First-principles data

crystal & system & theory & remark & initial-state zinc 1s core-electron binding energy minus its mean value in the film without defects [eV] & initial-state Zn 1s core-level binding energy shift relative to the same atom in the defect-free structure [eV] \\
\hline
low-density a-InGaZnO$_{4}$ model with ρ = 4.75 g·cm⁻³ & Zn atom (bonded to 4 O; 3.62 Å from the defect) at an O vacancy (charge 0; the missing O was bonded to 2 In and 1 Zn; nearest metals In at 2.1 Å, In at 2.2 Å, Zn at 2.5 Å, Zn at 2.8 Å and Zn at 3.6 Å) & r2SCAN & not checked against measurements; a learned potential made the glass; with the core hole its sign may differ & 0.07 & -0.01 \\